formula  symmetry  method  result
KTlCdF$_6$  P312, no. 149  r2SCAN shifted to the HSE06 gap  index of refraction at 589 nm for light polarized perpendicular to the c-axis 1.50; refractive index n in the crystallographic c direction at λ = 589 nm 1.47
Ag$_2$CuPdBr$_6$  P1, no. 1  r2SCAN+rVV10 shifted to the HSE06 gap  refractive index at 589 nm for light polarized at 23° to b 2.01; refractive index n for 589 nm light polarised at 41° to the c axis 2.65; refractive index n for 589 nm light polarised at 49° to the c axis 3.69
Pb2NpTeO8  P21/c  r2SCAN shifted to the HSE06 gap  refractive index n for 589 nm light polarised at 3° to the c axis 2.16; refractive index along the b axis at 589 nm 2.19; refractive index at 589 nm nearly parallel to a* 2.25
K$_2$PaNpN$_4$  P2/m, no. 10  r2SCAN shifted to the HSE06 gap  index of refraction at 589 nm almost perpendicular to the ab-plane 2.13; refractive index for 589 nm light polarised at an angle of 9° to the a-axis 2.79; refractive index along the b axis at 589 nm 2.79
Na$_6$BiF$_{12}$  P$\bar{1}$, no. 2  r2SCAN shifted to the HSE06 gap  refractive index for 589 nm light polarised at an angle of 37° to the a-axis 1.43; refractive index n for 589 nm light polarised at 41° to the c axis 1.46; refractive index at 589 nm for light polarized at 47° to b 1.81
Cs$_3$Rb$_2$PuO$_6$  C2/m, no. 12  r2SCAN shifted to the HSE06 gap  n$_a$(589 nm) 1.96; refractive index along the b axis at 589 nm 1.97; refractive index at 589 nm normal to the ab plane 2.00
Rb3Cd2Br3Cl4  Immm  r2SCAN+rVV10 shifted to the HSE06 gap  n$_a$(589 nm) 1.77; refractive index along the b axis at 589 nm 1.81; refractive index n in the crystallographic c direction at λ = 589 nm 1.80
Sr3As4S9  Pna21  r2SCAN shifted to the HSE06 gap  n$_a$(589 nm) 2.90; refractive index along the b axis at 589 nm 2.83; refractive index n in the crystallographic c direction at λ = 589 nm 2.97
weberite-type Ag$_2$MgFeF$_7$  -  r2SCAN+U shifted to the HSE06 gap  n$_a$(589 nm) 1.63; refractive index along the b axis at 589 nm 1.61; refractive index n in the crystallographic c direction at λ = 589 nm 1.64
NbVCl$_6$  P$\bar{3}$1m, no. 162  r2SCAN+U+rVV10 shifted to the HSE06 gap  index of refraction at 589 nm for light polarized perpendicular to the c-axis 2.00; refractive index n in the crystallographic c direction at λ = 589 nm 2.63
CaMg2SbN  P4/mmm  r2SCAN shifted to the HSE06 gap  index of refraction at 589 nm for light polarized perpendicular to the c-axis 3.27; refractive index n in the crystallographic c direction at λ = 589 nm 3.59
silver sulfide bromide  Cmcm, no. 63  r2SCAN shifted to the HSE06 gap  n$_a$(589 nm) 2.60; refractive index along the b axis at 589 nm 2.60; refractive index n in the crystallographic c direction at λ = 589 nm 2.66